Calculated properties

rev-vdW-DF2 run on Al₃Ti(110) slab with one Pt atom substituted at the Ti site 4.0 Å below its Al-terminated surface finished: height of Pt above the clean surface's top atoms = -4.06 Å, displacement of Pt from the lattice site = 0.03 Å, distance from Pt to the nearest Al = 2.65 Å, Bader charge of Pt = -2.51 e, largest displacement of a host atom = 0.08 Å
rev-vdW-DF2 run on substitutional Pt at the Cu site 1.0 Å below the Al-terminated θ-CuAl₂(001) surface finished: height of Pt above the clean surface's top atoms = -0.87 Å, displacement of Pt from the lattice site = 0.11 Å, distance from Pt to the nearest Al = 2.53 Å, distance from Pt to the nearest Cu = 2.61 Å, Bader charge of Pt = -3.49 e, largest displacement of a host atom = 0.13 Å
rev-vdW-DF2 run on substitutional Pt at the Al site 2.2 Å below the Al/Rh-terminated RhAl(110) surface finished: height of Pt above the clean surface's top atoms = -2.15 Å, displacement of Pt from the lattice site = 0.03 Å, distance from Pt to the nearest Rh = 2.60 Å, distance from Pt to the nearest Al = 2.94 Å, Bader charge of Pt = -0.58 e, largest displacement of a host atom = 0.14 Å
rev-vdW-DF2 run on Pt-doped Cu(100) (one substitutional dopant, site 1.8 Å below the surface) finished: height of Pt above the clean surface's top atoms = -1.68 Å, displacement of Pt from the lattice site = 0.07 Å, distance from Pt to the nearest Cu = 2.57 Å, Bader charge of Pt = -0.62 e, largest displacement of a host atom = 0.10 Å
rev-vdW-DF2 run on substitutional platinum impurity on a host site 0.7 Å below the stepped (211) face of rhodium finished: height of Pt above the clean surface's top atoms = -0.64 Å, displacement of Pt from the lattice site = 0.08 Å, distance from Pt to the nearest Rh = 2.66 Å, Bader charge of Pt = -0.28 e, largest displacement of a host atom = 0.03 Å
rev-vdW-DF2 run on substitutional platinum impurity on a host site 0.7 Å below the stepped (321) face of molybdenum finished: height of Pt above the clean surface's top atoms = -0.78 Å, displacement of Pt from the lattice site = 0.05 Å, distance from Pt to the nearest Mo = 2.64 Å, Bader charge of Pt = -1.12 e, largest displacement of a host atom = 0.09 Å
rev-vdW-DF2 run on Si-terminated TaSi₂(10-12) surface with one Si atom at 0.4 Å depth replaced by Pt finished: height of Pt above the clean surface's top atoms = -0.23 Å, displacement of Pt from the lattice site = 0.17 Å, distance from Pt to the nearest Si = 2.57 Å, distance from Pt to the nearest Ta = 2.67 Å, Bader charge of Pt = -0.95 e, largest displacement of a host atom = 0.05 Å